DFT results

Ru36Mo24N40 in amorphous form, amorphized by a melt-quench cycle by PBEsol (remark: some light atoms bonded to each other; not fully relaxed; a learned potential made the glass) => characteristic distance from Mo to its nearest Mo neighbour 2.84 Å, typical distance from Mo to its nearest Ru neighbor 2.67 Å, typical distance from Mo to its nearest N neighbor 1.98 Å, characteristic distance from Ru to its nearest Ru neighbour 2.59 Å, typical distance from Ru to its nearest N neighbor 1.98 Å, characteristic distance from N to its nearest N neighbour 2.64 Å